Computed values

We ran PET-MAD-S 1.6 (machine-learned potential) on K2TaNbO6 (space group No. 123) (+0.5% (110) biaxial strain) and found that its frequency of the lowest Γ-point optical mode (negative values denote imaginary frequencies) is -195.0 cm-1.

When HfZr2TiO8 (space group No. 121) is calculated with optB88-vdW (remark: doubtful: it includes the strain energy of another functional's geometry), the E_form is -3.7 eV per atom.